Computed values

crystal, space group, case, method, remark, substitutional energy [eV]
Ni4GeSi3, #146, "iron replacing nickel (Fe_Ni) (next to 1 Ge, 6 Ni and 6 Si), 1 out of 16", r²SCAN+rVV10, doubtful: it includes the strain energy of another functional's geometry, -0.1
BaAlSiH, P3m1, "Ti substituting for Al, under +0.5% of biaxial strain in the (0001) plane (on the ordered crystal's own axes), 1 in 9", PET-OMAD-S (machine-learned potential), -, 0.9
clausthalite (lead monoselenide), -, "arsenic replacing selenium (As_Se), 1 out of 16", DFT (PBEsol), doubtful, 1.3
CuAu-ordered InGaP2, P-4m2, "Sn substituting for In, 1 in 8", WC, doubtful: it includes the strain energy of another functional's geometry, 1.2
ilmenite-type ZnGeO3, R-3, "Sb substituting for Ge, 1 in 8", MACE-MPA-0 (machine-learned potential), -, 1.1
InBP2, #160, "silicon replacing indium (Si_In), 1 out of 7", DFT (LDA), doubtful: it includes the strain energy of another functional's geometry, -0.8
La2Sb, #139, "bismuth replacing antimony (Bi_Sb), 1 out of 10", DFT (LDA), doubtful: it includes the strain energy of another functional's geometry, 0.4
NbMoN2, #156, "tantalum replacing niobium (Ta_Nb) (site 2 of 2), 1 out of 8", DFT (r2SCAN), -, 0.2
zinc monosulfide, #160, "silver replacing zinc (Ag_Zn) (site 3 of 4), 1 out of 16", DFT (PBEsol), -, 2.3
Ti5Si3C, #193, "vanadium replacing titanium (8-fold site), 1 out of 20", DFT (PBEsol), -, 0.0
C15 ZrNi2, -, "platinum replacing nickel (Pt_Ni), 1 out of 16", DFT (PBEsol), -, -0.9
nonacobalt octasulfide, #139, "phosphorus replacing sulfur (P_S) (4-fold site), 1 out of 16", DFT (PBE), -, 0.4
PdAu, #166, "cadmium replacing gold (Cd_Au), +0.8% (0001) biaxial strain ({111} of the parent cubic lattice), 1 out of 16 replaced", revPBE, doubtful: it includes the strain energy of another functional's geometry, -0.9
GaAlSb2, #160, "germanium replacing gallium (Ge_Ga), 1 out of 7", PET-OMat-S (machine-learned potential), -, 0.8
Pb2SnI6, #156, "aluminum replacing lead (Al_Pb) (site 2 of 2), 1 out of 8", PBE+D3(BJ), -, 1.2
SnGeSiN4, #11, "antimony replacing tin (Sb_Sn), 1 out of 4", DFT (r2SCAN), -, 2.3
TaMoS4, #187, "tellurium replacing sulfur (Te_S) (next to 3 Ta), 1 out of 16", optB86b-vdW, doubtful: it includes the strain energy of another functional's geometry, 1.6
Ga2Al3P5, Cm, "Zn substituting for Ga, 1 in 6", PET-MAD-S 1.6 (machine-learned potential), -, 0.7
Cu3SbSe4, I-42m, "W substituting for Sb, 1 in 4", DFT (PBEsol), -, 0.7
YTaC2, #166, "zirconium replacing tantalum (Zr_Ta), 1 out of 7", DFT (r2SCAN), -, 0.1
fluorite-type PtIn2, -, "gold replacing platinum (Au_Pt), 1 out of 8", SCAN, doubtful: it includes the strain energy of another functional's geometry, 0.7
hexagonal cesium cadmium tribromide, -, "silver replacing cadmium (Ag_Cd), 1 out of 6", DFT (LDA), doubtful: it includes the strain energy of another functional's geometry, 2.0
B20 cobalt monosilicide, #198, "indium replacing silicon (In_Si), 1 out of 16", DFT (PBEsol), -, 2.8
WSiC2, #186, "nitrogen replacing carbon (N_C) (4-fold site), 1 out of 16", PET-OMat-S (machine-learned potential), -, -1.6